formula & symmetry & case & method & remark & core-level O 1s binding-energy shift (relative to the same site in the perfect crystal) [eV] & core-level O 1s binding-energy shift (relative to the mean over O's sites in the perfect crystal) [eV] \\
\hline
monoclinic IGZO (InGaZnO4) & P2/m, monoclinic & V_In-V_O associate, Ga and Zn ordered in rows, charge -1, on the O site with 1 Zn at 1.98 Å and 3 In at 2.15 to 2.17 Å and the In site with 6 O at 2.15 to 2.21 Å, atom: O with 1 Zn at 1.88 Å and 2 In at 2.06 Å, 2.4 Å from the defect & HSE06 ΔSCF on r2SCAN geometries & such values missed their lab check & -1.46 & -1.70 \\